{"formula": "NaTa3Ir3CuSnGeSb2", "sg": "R3m", "xc": "r²SCAN", "energy above competing phases [meV/atom]": 26, "cohesive energy [eV/atom]": 5.70}